Simulation summary

ZrCo6Si6(10-11) surface (P6/mmm), t_film = 7.3 Å
functional: DFT (r2SCAN)
density of states within about 0.2 eV of the Fermi energy: 0.665 states/eV per atom